{"compound": "manganese gallium carbide Mn3GaC2", "space_group": "P63/mmc", "method": "r²SCAN", "avg. Im ε_inter for λ from 800 to 2500 nm": 28}
{"compound": "Zr3Pd3Al2 intermetallic", "space_group": "P63/mcm", "method": "r²SCAN", "avg. Im ε_inter for λ from 800 to 2500 nm": 36}